formula; functional; result
rhombohedral cadmium cyanamide (01-12)/cubic silicon(100) heterojunction; r²SCAN+rVV10 with HSE06 band edges; "E_v(CdCN2) - E_v(Si) -1.73 eV; E_c(CdCN2) - E_c(Si) 0.752 eV"
silicon carbide (110) [F-43m]/trigonal GST(0001) heterojunction; r²SCAN+rVV10 with HSE06 band edges; "E_v(SiC) - E_v(Ge2Sb2Te5) -1.20 eV; E_c(SiC) - E_c(Ge2Sb2Te5) 0.689 eV"
monoclinic tantalum pentoxide (110)/cubic rubidium chloride (100) heterojunction; r²SCAN+rVV10 with HSE06 band edges; "E_v(Ta2O5) - E_v(RbCl) 1.00 eV; E_c(Ta2O5) - E_c(RbCl) -0.605 eV"
I-42d CuBS2(101) on Fm-3m BaTe(100); r²SCAN+rVV10 with HSE06 band edges; "E_v(CuBS2) - E_v(BaTe) 0.306 eV; E_c(CuBS2) - E_c(BaTe) 0.999 eV"
Pnnm OsSb2(110) on P63/mmc MoSe2(0001), fit 2; r²SCAN+rVV10 with HSE06 band edges; "E_v(OsSb2) - E_v(MoSe2) 0.0863 eV; E_c(OsSb2) - E_c(MoSe2) -0.430 eV"
tetragonal Ba2TiSi2O8(110)/orthorhombic AlInN2(100) [wurtzite (11-20)] heterojunction, fit 2; r²SCAN+rVV10 with HSE06 band edges; "E_v(Ba2TiSi2O8) - E_v(AlInN2) -1.41 eV; E_c(Ba2TiSi2O8) - E_c(AlInN2) 1.94 eV"
trigonal tin diselenide (0001)/wurtz-stannite Cu2HgSiSe4(010) heterojunction; r²SCAN+rVV10 with HSE06 band edges; "E_v(SnSe2) - E_v(Cu2HgSiSe4) -0.500 eV; E_c(SnSe2) - E_c(Cu2HgSiSe4) -0.271 eV"
cubic gallium antimonide (110)/monoclinic hafnium triselenide (001) heterojunction; r²SCAN+rVV10 with HSE06 band edges; "E_v(GaSb) - E_v(HfSe3) 1.07 eV; E_c(GaSb) - E_c(HfSe3) 0.860 eV"